DFT results

- Ta<sub>2</sub>Ru (#139): r2SCAN+SOC energy of formation -0.34 eV/atom